Relaxed structures from a DFT study of Na on C's site in C (Fd-3m)

They can include metastable forms and reference structures, such as a clean host or a free molecule. Learned potentials proposed many of the starting structures, and made any amorphous part.

A periodic cell (C215Na, charge -2, net moment 1 μB), relaxed in HSE06:
216
Lattice="0 0 10.6793 0 -10.6793 0 10.6793 0 0" pbc="T T T"
C 0.425 -10.24 0.424
C 4.005 -10.236 0.446
C 7.582 -10.232 0.425
C 2.228 -8.46 0.446
C 5.789 -8.451 0.433
C 9.345 -8.454 0.441
C 0.446 -6.677 0.444
C 4.008 -6.656 0.424
C 7.565 -6.675 0.442
C 2.223 -4.897 0.441
C 5.786 -4.893 0.441
C 9.344 -4.896 0.443
C 0.443 -3.117 0.442
C 4.001 -3.134 0.425
C 7.562 -3.114 0.445
C 2.22 -1.341 0.433
C 5.78 -1.332 0.447
C 9.341 -1.338 0.441
C 3.119 -9.351 1.336
C 6.704 -9.354 1.303
C 10.231 -9.347 1.329
C 1.337 -7.569 1.335
C 8.458 -7.564 1.331
C 4.887 -7.533 1.301
C 3.115 -5.783 1.329
C 6.676 -5.781 1.331
C 10.235 -5.787 1.332
C 1.332 -4.01 1.331
C 4.894 -4.007 1.33
C 8.453 -4.005 1.333
C 3.123 -2.256 1.303
C 6.671 -2.223 1.336
C 10.229 -2.228 1.331
C 1.301 -0.439 1.301
C 4.89 -0.442 1.337
C 8.455 -0.446 1.33
C 2.201 -10.271 2.197
C 5.805 -10.207 2.202
C 9.343 -10.236 2.222
C 0.446 -8.459 2.224
C 7.574 -8.451 2.218
C 4.04 -8.432 2.197
C 2.227 -6.677 2.224
C 5.789 -6.664 2.218
C 9.345 -6.674 2.221
C 0.442 -4.897 2.221
C 4.004 -4.895 2.222
C 7.566 -4.893 2.221
C 2.22 -3.126 2.218
C 5.78 -3.112 2.227
C 9.341 -3.118 2.221
C 3.976 -1.357 2.202
C 0.433 -1.341 2.218
C 7.56 -1.332 2.227
C 5.081 -9.159 2.926
C 2.928 -0.633 2.926
C 1.333 -9.354 3.113
C 8.455 -9.345 3.111
C 3.122 -7.564 3.113
C 10.231 -7.563 3.112
C 6.706 -7.533 3.12
C 1.332 -5.783 3.112
C 4.896 -5.782 3.111
C 8.463 -5.777 3.114
C 3.113 -4.007 3.111
C 6.677 -4.007 3.113
C 10.225 -4.015 3.114
C 1.301 -2.258 3.12
C 4.89 -2.222 3.117
C 8.455 -2.229 3.113
C 6.67 -0.442 3.117
C 10.23 -0.448 3.111
C 0.442 -10.236 4.002
C 7.561 -10.236 4.002
C 9.342 -8.455 4.002
C 2.191 -8.423 4.016
C 5.81 -8.432 3.967
C 0.426 -6.658 4.003
C 4.005 -6.674 4.002
C 7.583 -6.656 3.999
C 2.223 -4.894 4.002
C 5.785 -4.895 4.003
C 9.345 -4.897 4.002
C 0.425 -3.135 3.999
C 4.005 -3.113 4.002
C 7.582 -3.134 4.006
C 2.201 -1.362 3.967
C 5.805 -1.357 4.031
C 9.343 -1.337 4.003
Na 3.932 -10.163 4.075
C 6.671 -9.351 4.888
C 10.229 -9.345 4.894
C 4.894 -7.564 4.885
C 8.455 -7.562 4.892
C 1.298 -7.529 4.892
C 3.113 -5.781 4.894
C 6.678 -5.783 4.892
C 10.226 -5.778 4.892
C 1.331 -4.007 4.892
C 4.896 -4.007 4.894
C 8.462 -4.014 4.891
C 6.704 -2.256 4.884
C 3.119 -2.223 4.888
C 10.231 -2.23 4.892
C 1.333 -0.446 4.885
C 8.455 -0.448 4.894
C 2.863 -9.095 5.144
C 5.081 -0.633 5.079
C 5.81 -10.271 5.806
C 2.191 -10.222 5.816
C 9.342 -10.236 5.784
C 7.561 -8.46 5.779
C 0.428 -8.449 5.79
C 3.991 -8.423 5.816
C 2.217 -6.659 5.79
C 5.783 -6.677 5.78
C 9.341 -6.674 5.784
C 0.442 -4.893 5.784
C 4.005 -4.894 5.784
C 7.566 -4.897 5.784
C 2.228 -3.113 5.779
C 5.789 -3.126 5.787
C 9.345 -3.118 5.784
C 4.04 -1.362 5.806
C 0.446 -1.335 5.78
C 7.574 -1.341 5.787
C 4.894 -9.354 6.674
C 1.298 -9.347 6.709
C 8.455 -9.346 6.676
C 6.672 -7.569 6.67
C 10.227 -7.561 6.677
C 3.115 -7.529 6.709
C 1.33 -5.779 6.677
C 4.895 -5.783 6.675
C 8.452 -5.786 6.673
C 3.115 -4.007 6.676
C 6.676 -4.01 6.675
C 10.234 -4.004 6.673
C 4.887 -2.258 6.706
C 1.337 -2.225 6.67
C 8.458 -2.228 6.675
C 3.122 -0.446 6.674
C 6.706 -0.439 6.706
C 10.231 -0.447 6.675
C 0.426 -10.236 7.581
C 4.005 -10.236 7.565
C 7.583 -10.24 7.582
C 5.783 -8.459 7.561
C 9.341 -8.454 7.565
C 2.217 -8.449 7.579
C 0.442 -6.673 7.565
C 4.004 -6.658 7.581
C 7.563 -6.677 7.561
C 2.223 -4.893 7.565
C 5.786 -4.897 7.565
C 9.343 -4.895 7.563
C 0.446 -3.115 7.561
C 4.008 -3.135 7.582
C 7.565 -3.117 7.564
C 2.227 -1.335 7.561
C 5.789 -1.341 7.574
C 9.345 -1.338 7.565
C 3.113 -9.345 8.457
C 6.678 -9.347 8.455
C 10.226 -9.346 8.46
C 1.33 -7.561 8.46
C 4.895 -7.563 8.455
C 8.452 -7.565 8.452
C 3.115 -5.778 8.46
C 6.675 -5.787 8.452
C 10.233 -5.785 8.454
C 1.334 -4.004 8.452
C 4.893 -4.015 8.461
C 8.454 -4.006 8.453
C 3.115 -2.23 8.455
C 6.676 -2.228 8.457
C 10.235 -2.227 8.452
C 1.332 -0.447 8.455
C 4.896 -0.448 8.456
C 8.463 -0.445 8.461
C 2.223 -10.236 9.344
C 5.785 -10.236 9.344
C 9.345 -10.236 9.342
C 0.442 -8.454 9.345
C 4.005 -8.455 9.344
C 7.566 -8.454 9.341
C 2.223 -6.674 9.345
C 5.786 -6.674 9.341
C 9.343 -6.675 9.343
C 0.444 -4.895 9.343
C 4.005 -4.897 9.342
C 7.564 -4.896 9.343
C 2.223 -3.118 9.341
C 5.786 -3.118 9.345
C 9.344 -3.116 9.343
C 0.442 -1.338 9.341
C 4.004 -1.337 9.344
C 7.566 -1.338 9.345
C 1.331 -9.346 10.231
C 4.896 -9.345 10.232
C 8.462 -9.347 10.224
C 3.115 -7.562 10.231
C 6.676 -7.564 10.229
C 10.234 -7.565 10.234
C 1.334 -5.786 10.234
C 4.893 -5.777 10.224
C 8.454 -5.785 10.232
C 3.116 -4.014 10.224
C 6.674 -4.005 10.234
C 10.233 -4.006 10.232
C 1.332 -2.228 10.229
C 4.894 -2.229 10.231
C 8.453 -2.226 10.234
C 3.113 -0.448 10.232
C 6.677 -0.446 10.231
C 10.225 -0.445 10.224

A periodic cell (C215Na, charge -3), relaxed in HSE06:
216
Lattice="0 0 10.6793 0 -10.6793 0 10.6793 0 0" pbc="T T T"
C 4.212 -6.879 0.239
C 2.021 -4.689 0.239
C 0.443 -10.236 0.445
C 4.007 -10.236 0.443
C 7.575 -10.243 0.446
C 2.231 -8.45 0.45
C 9.344 -8.457 0.445
C 0.45 -6.669 0.45
C 7.568 -6.675 0.443
C 5.782 -4.899 0.45
C 9.344 -4.893 0.443
C 4.001 -3.118 0.45
C 7.568 -3.111 0.445
C 2.225 -1.332 0.443
C 5.789 -1.332 0.445
C 9.337 -1.325 0.446
C 5.819 -8.487 0.454
C 0.413 -3.081 0.454
C 6.696 -9.364 1.331
C 10.215 -9.364 1.338
C 3.116 -9.341 1.335
C 4.921 -7.589 1.301
C 8.456 -7.564 1.335
Na 3.116 -5.784 1.334
C 6.673 -5.784 1.335
C 10.238 -5.784 1.335
C 1.311 -3.979 1.301
C 8.456 -4.004 1.335
C 3.116 -2.227 1.335
C 6.696 -2.204 1.338
C 10.215 -2.204 1.331
C 1.336 -0.444 1.335
C 4.896 -0.444 1.335
C 8.456 -0.444 1.335
C 1.311 -7.589 1.368
C 4.921 -3.979 1.368
C 2.225 -10.236 2.226
C 5.789 -10.236 2.224
C 9.337 -10.243 2.223
C 0.413 -8.487 2.215
C 4.001 -8.45 2.22
C 7.568 -8.457 2.224
C 5.782 -6.669 2.22
C 9.344 -6.675 2.226
C 0.45 -4.899 2.22
C 7.568 -4.893 2.226
C 2.231 -3.118 2.22
C 5.819 -3.081 2.215
C 9.344 -3.111 2.224
C 0.443 -1.332 2.224
C 4.007 -1.332 2.226
C 7.575 -1.325 2.223
C 2.021 -6.879 2.43
C 4.211 -4.689 2.43
C 1.332 -9.355 3.119
C 4.892 -9.34 3.11
C 8.454 -9.346 3.116
C 3.082 -7.589 3.139
C 6.672 -7.56 3.11
C 10.224 -7.568 3.119
C 1.311 -5.818 3.139
C 4.921 -5.75 3.139
C 8.456 -5.784 3.115
C 3.15 -3.979 3.139
C 6.687 -4 3.119
C 10.239 -4.008 3.11
C 1.34 -2.228 3.11
C 4.9 -2.213 3.119
C 8.458 -2.223 3.116
C 3.116 -0.444 3.115
C 6.678 -0.442 3.116
C 10.234 -0.446 3.116
C 0.444 -10.238 4.006
C 4.006 -10.236 4.008
C 7.565 -10.232 4.005
C 2.236 -8.487 4.037
C 5.783 -8.451 4.001
C 9.342 -8.456 4.006
C 0.413 -6.664 4.037
C 4.001 -6.669 4.001
C 7.568 -6.674 4.008
C 2.231 -4.899 4.001
C 5.819 -4.904 4.037
C 9.344 -4.894 4.008
C 0.45 -3.118 4.001
C 3.996 -3.081 4.037
C 7.57 -3.112 4.006
C 2.226 -1.332 4.008
C 5.788 -1.33 4.006
C 9.347 -1.336 4.005
C 3.112 -9.364 4.915
C 6.674 -9.342 4.893
C 10.235 -9.344 4.895
C 1.332 -7.568 4.906
C 4.892 -7.56 4.891
C 8.454 -7.566 4.896
C 3.116 -5.784 4.892
C 6.696 -5.78 4.915
C 10.215 -5.788 4.915
C 1.34 -4.008 4.891
C 4.9 -4 4.906
C 8.458 -4.003 4.896
C 3.12 -2.204 4.915
C 6.677 -2.224 4.895
C 10.237 -2.226 4.893
C 1.335 -0.446 4.896
C 4.898 -0.442 4.896
C 8.456 -0.444 4.895
C 2.228 -10.243 5.793
C 5.786 -10.232 5.783
C 9.345 -10.234 5.784
C 0.444 -8.456 5.788
C 4.006 -8.457 5.786
C 7.565 -8.454 5.783
C 2.225 -6.675 5.786
C 5.789 -6.674 5.786
C 9.337 -6.673 5.793
C 0.443 -4.894 5.786
C 4.007 -4.893 5.786
C 7.575 -4.896 5.793
C 2.226 -3.111 5.786
C 5.788 -3.112 5.788
C 9.347 -3.114 5.783
C 0.446 -1.336 5.783
C 4.005 -1.325 5.793
C 7.566 -1.334 5.784
C 1.335 -9.346 6.676
C 4.898 -9.346 6.672
C 8.456 -9.344 6.674
C 3.116 -7.564 6.674
C 6.678 -7.566 6.672
C 10.234 -7.566 6.676
C 1.336 -5.784 6.674
C 4.896 -5.784 6.674
C 8.456 -5.784 6.674
C 3.116 -4.004 6.674
C 6.678 -4.003 6.676
C 10.234 -4.003 6.672
C 1.335 -2.223 6.672
C 4.898 -2.223 6.676
C 8.456 -2.224 6.674
C 3.116 -0.444 6.674
C 6.676 -0.444 6.674
C 10.235 -0.444 6.674
C 0.446 -10.232 7.565
C 4.005 -10.243 7.555
C 7.566 -10.234 7.564
C 2.226 -8.457 7.562
C 5.788 -8.456 7.56
C 9.347 -8.454 7.565
C 0.443 -6.674 7.562
C 4.007 -6.675 7.562
C 7.575 -6.673 7.555
C 2.225 -4.893 7.562
C 5.789 -4.894 7.562
C 9.337 -4.896 7.555
C 0.444 -3.112 7.56
C 4.006 -3.111 7.562
C 7.565 -3.114 7.565
C 2.228 -1.325 7.555
C 5.786 -1.336 7.565
C 9.345 -1.334 7.564
C 3.12 -9.364 8.434
C 4.9 -7.568 8.443
C 6.696 -5.788 8.434
C 10.215 -5.78 8.434
C 1.332 -4 8.443
C 3.112 -2.204 8.434
C 6.677 -9.344 8.453
C 10.237 -9.342 8.456
C 1.34 -7.56 8.458
C 8.458 -7.566 8.452
C 3.116 -5.784 8.457
C 4.892 -4.008 8.458
C 8.454 -4.003 8.452
C 6.674 -2.226 8.456
C 10.235 -2.224 8.453
C 1.335 -0.442 8.452
C 4.898 -0.446 8.452
C 8.456 -0.444 8.454
C 2.226 -10.236 9.341
C 5.788 -10.238 9.342
C 9.347 -10.232 9.344
C 0.45 -8.451 9.347
C 3.996 -8.487 9.311
C 7.57 -8.456 9.342
C 2.231 -6.669 9.348
C 5.819 -6.664 9.311
C 9.344 -6.674 9.341
C 0.413 -4.904 9.311
C 4.001 -4.899 9.348
C 7.568 -4.894 9.341
C 2.236 -3.081 9.311
C 5.783 -3.118 9.347
C 9.342 -3.112 9.342
C 0.444 -1.33 9.342
C 4.006 -1.332 9.341
C 7.565 -1.336 9.344
C 4.9 -9.355 10.229
C 1.34 -9.34 10.238
C 8.458 -9.346 10.232
C 3.15 -7.589 10.209
C 6.687 -7.568 10.229
C 10.239 -7.56 10.238
C 1.311 -5.75 10.209
C 4.921 -5.818 10.209
C 8.456 -5.784 10.234
C 3.082 -3.979 10.209
C 6.672 -4.008 10.238
C 10.224 -4 10.229
C 1.332 -2.213 10.229
C 4.892 -2.228 10.238
C 8.454 -2.223 10.232
C 3.116 -0.444 10.234
C 6.678 -0.446 10.232
C 10.234 -0.442 10.232
